Calculated properties

- MoCp(CO)2(NO) adsorbed on Mo(321): rev-vdW-DF2 ΔE_ZPE,ads -0.11 eV, net Bader charge of the adsorbate -3.33 e, ΔΦ upon adsorption (1 adsorbate per 1.67 nm²) -0.42 eV, highest harmonic vibrational frequency of the adsorbate 3159 cm⁻¹
- surface-bound MoF3 on (10-11)-oriented hexagonal MoSi2 with silicon termination: rev-vdW-DF2 (remark: the surface itself rearranges; a bond is so stretched that an adsorbate may be little more than its pieces; some starts fell apart, so it may be short-lived) ΔE_ZPE,ads 0.03 eV, net Bader charge of the adsorbate -1.50 e, ΔΦ upon adsorption (1 adsorbate per 1.07 nm²) 0.50 eV, highest harmonic vibrational frequency of the adsorbate 599 cm⁻¹
- Ta(CH3)3Cl2 adsorbed on the nitrogen-terminated (10-11) face of epsilon-phase TaN: rev-vdW-DF2 (remark: some starts fell apart, so it may be short-lived) ΔE_ZPE,ads 0.05 eV, net Bader charge of the adsorbate -0.73 e, ΔΦ upon adsorption (1 adsorbate per 1.12 nm²) 0.51 eV, highest harmonic vibrational frequency of the adsorbate 3054 cm⁻¹
- AlCp adsorbed on Al/Ir-terminated IrAl(110): rev-vdW-DF2 ΔE_ZPE,ads 0.05 eV, net Bader charge of the adsorbate 1.20 e, ΔΦ upon adsorption (1 adsorbate per 1.02 nm²) -0.83 eV, highest harmonic vibrational frequency of the adsorbate 3158 cm⁻¹